Calculations on a neutral missing Mg atom (VMg) in Cu<sub>4</sub>ZrMg in F-43m (24-atom cell, from the pure elements) with PET-OMAD-S (machine-learned potential) yield a formation enthalpy of 1.81 eV.

Calculations on a neutral Se vacancy (next to 3 Ge) in ScGeSbSe4 in R3m (28-atom cell) with r2SCAN+rVV10 yield an electronic DOS in a window of about ±0.4 eV centered on the Fermi energy of 0.344 states/eV per atom.

Calculations on a Ge dopant on an O site (GeO) (6-fold site) in A-type La<sub>2</sub>O<sub>3</sub> (1 in 18) with hybrid DFT (HSE06) (remark: doubtful: the k-mesh, or the interpolation on it, may be too coarse) yield a calculated gap between the highest occupied and lowest unoccupied levels of 0.648 eV.

With r2SCAN+D3(BJ), we obtain for a neutral missing O atom (VO) (site 3 of 4) in ZnLu<sub>2</sub>O<sub>4</sub> in C2/m (28-atom cell, from the pure elements) a formation enthalpy of 4.90 eV.

With hybrid DFT (HSE06), we obtain for the (010) surface plane of Ni<sub>5</sub>Si in Cmmm (10.2 Å film) (remark: doubtful: it includes the strain energy of another functional's geometry) a surface energy of 2.44 J/m².

Calculations on the (001) surface of Hf5NbRu6 in Immm (20.3 Å film) with DFT (r2SCAN) yield a surface energy of 2.25 J/m².

Calculations on the (110) surface plane of Co<sub>2</sub>VMg in P4/mmm (6.1 Å film) with DFT-PBEsol yield a surface energy of 2.08 J/m².

Calculations on Cs2AgIrCl6 in Fm-3m with PET-OMat-S (machine-learned potential) yield an isotropic aggregate V<sub>P</sub> of 2.796 km s⁻¹, a S-wave velocity of the polycrystalline material of 1.188 km s⁻¹ and a Debye temperature from elastic wave velocities of 132.0 K.

With BLYP, we obtain for a Sc dopant on a Hf site (ScHf) (13-fold site) in Sn<sub>2</sub>RhHf<sub>6</sub> in P-62m (1 in 18) an electronic DOS in a window of about ±0.4 eV centered on the Fermi energy of 0.900 states/eV per atom.

With DFT-PBEsol, we obtain for VH4O2Cl2 in C2/m (remark: not the ground state) a largest single-site spin moment (m<sub>max</sub>) of 2.304 μ_B.

Calculations on a P dopant on a C site (PC) in TiSiC<sub>2</sub> in P-4m2 (3.12% P) with DFT (r2SCAN) yield a calculated maximum bandgap in the neighbourhood of the Fermi energy of 0.745 eV and a calculated gap between the highest occupied and lowest unoccupied levels of 0.000 eV.

With r2SCAN+D3(BJ), we obtain for C substituting for N (next to 2 Ga and 4 Sc) in Sc2InGaN4 in Pmmm (1 in 16) a substitution energy E<sub>sub</sub> of 4.12 eV.